Simulation summary

| Formula | Space group | System | Theory | Remark | Result |
|---|---|---|---|---|---|
| CrIr2Ni9 | P4/mmm | - | HSE06 | - | electronic density of states near the Fermi level (within about 0.4 eV) 0.393 states/eV per atom; spin polarization around the Fermi energy -30.19 %; largest local spin magnetic moment μ_spin 3.426 μ_B |
| Hf3SnSe7Te | P3m1 | +2.4% biaxial strain parallel to (0001) | r2SCAN+rVV10 | doubtful: the average over energy may be far from the value at the Fermi level itself, and can even change the other way | electronic density of states near the Fermi level (within about 0.4 eV) 0.109 states/eV per atom |
| Ba2CaCu2Tl2O8 | I4/mmm | at p = 8 GPa | r²SCAN | - | electronic density of states near the Fermi level (within about 0.4 eV) 0.144 states/eV per atom |
| FeRh2S4 | P-1 | uniaxial [001] strain of +1% | PBEsol | - | electronic density of states near the Fermi level (within about 0.4 eV) 0.535 states/eV per atom; largest local spin magnetic moment μ_spin 1.071 μ_B; strain energy per atom 0.420 meV per atom; uniaxial stress σ (positive in tension) 1.177 GPa |